Simulation summary

| crystal | symmetry | theory | remark | result |
|---|---|---|---|---|
| CoNi₂Rh | I4/mmm | r2SCAN | - | states at the Fermi level per eV per atom of its element (Co 3d) 0.82; states at the Fermi level per eV per atom of its element (Ni 3d) 0.56; states at the Fermi level per eV per atom of its element (Rh 4d) 0.67 |
| LaNi₂Zn₄ | P4₂/mnm | r2SCAN | - | mean Bader basin volume (La) 21.1 Å³; mean Bader basin volume (Ni) 15.5 Å³; mean Bader basin volume (Zn) 14.4 Å³ |
| Ti₅IrPd₄ | P4/mmm | r2SCAN | - | states at the Fermi level 0.85 per eV per atom |
| Nd[B(OH)₄](SO₄)·2H₂O | P2₁/m | r2SCAN+rVV10 shifted to the HSE06 gap | 4f levels left out | onset of direct absorption at 1 per μm 8.14 eV; calculated onset above band gap 0.70 eV; onset of direct absorption at 10 per μm 8.68 eV; direct absorption at 589 nm 0.00 per μm; efficiency of an ideal solar cell 0.5 μm thick by direct absorption 0.0 % |
| Sr₄GaBi | C2/c | r2SCAN | - | magnetisation 0.048 T; spin polarisation at Fermi level 23 % |
| Ag₃InSn₂ | Cmcm | r2SCAN | - | permittivity at 633 nm (ε1) -23; permittivity at 633 nm (ε2) 20 |
| BaRhAgSb₂ | P4/nmm | r2SCAN+rVV10 | - | resistivity times mean free path along worst axis 37.9 ×10⁻¹⁶ Ω m² |
| C₁₈H₆Ag₂N₁₄ | P2₁/c | r2SCAN+rVV10 | - | gap slope with pressure 20.7 meV/GPa; calculated gap slope with log volume -0.31 eV; calculated least direct gap slope with log volume -0.22 eV; hydrostatic bulk modulus 15.0 GPa |